DFT results

## trigonal gallium aluminum arsenide Ga2AlAs3 [P3m1, #156]
PBEsol results
calculated minimum direct band gap: 0.716 eV

## RbInZr2O6 [I-42m], at 2 GPa
PBE results
remark: without LO-TO splitting
highest Γ-point phonon frequency: 760 cm^-1